DFT results

1. Co2IrRu (#12), uniaxial strain ε = -0.8% along [010]: PBE maximum distance from Co to its first-shell neighbors 2.673 Å, average transverse strain 0.195 %
2. Al2CoTi (#225): PBE electronic density of states near the Fermi level (within about 0.2 eV) 0.953 states/eV per atom, avg. Fermi velocity vF 1.993 10⁵ m/s, spin polarisation of the electronic states near the Fermi level 71.76 %, largest local magnetic moment (spin contribution) 0.671 μB
3. MnNaK2F6 (#139), +1.2% (001) biaxial strain: PBE magnetization M 0.40 μB/atom
4. Zn4PbSe3Te2 (#160): SevenNet-l3i5 (machine-learned potential) C11 63.22 GPa, C12 34.71 GPa, C13 29.61 GPa, C33 71.41 GPa, C44 -1.82 GPa
5. SiPCl (#1), uniaxial strain ε = +1.6% along [001]: PBEsol+D3(BJ) (remark: doubtful) effective mass of electrons 0.90 m0
6. fcc palladium: PBEsol C44 76.21 GPa, Voigt-Reuss-Hill Poisson ratio ν_VRH 0.383, longitudinal wave velocity of the polycrystalline aggregate 4.745 km/s, vt (polycrystal) 2.069 km/s, Debye temperature derived from elastic moduli 285.1 K [expt.: C44 71.73 GPa (cubic, single crystal, 300 K), Poisson's ratio 0.39 (fcc), longitudinal speed of sound 4540 m/s (fcc, 293 K), transverse speed of sound 1900 m/s, or 1.9 km/s (fcc), Debye temperature 275 K]
7. NiCuSe2 (#156): LDA (remark: doubtful: it includes the strain energy of another functional's geometry) heat of formation 0.02 eV/atom
8. Co4NbTi (#216): PBEsol magnetization M 0.13 μB/atom
9. Ta6PbSn (Pm-3): PBE calculated band gap 0.00 eV
10. PbZrSr2O6 (#99): r2SCAN+rVV10 volume per atom 14.6 Å3/atom
11. silicon(IV) oxide (SiO2) (#15), -0.8% (010) biaxial strain: non-SCC DFTB (tight binding) strain energy 0.546 meV per atom, average of the two in-plane principal stresses (tension taken as positive) -0.783 GPa
12. SnGePCl, two-dimensional structure, ε_biax = +2.25% in plane: HSE03 calculated band gap 1.53 eV